{"compound": "alpha-gallium nitride", "system": "Ca replacing Ga paired with Mn replacing Ga, charge +1, spin 1, about Cs symmetry, nucleus: Ca with 4 N at 2.21 to 2.29 Å, part of the defect, 3.18 Å from the atom with the most spin", "method": "HSE06", "remark": "the isotropic part lacks core polarization", "smallest principal ⁴³Ca hyperfine interaction constant by absolute value [MHz]": -1.42, "intermediate-magnitude principal value of the ⁴³Ca hyperfine tensor [MHz]": -1.64, "⁴³Ca hyperfine tensor eigenvalue of largest absolute value [MHz]": -1.98}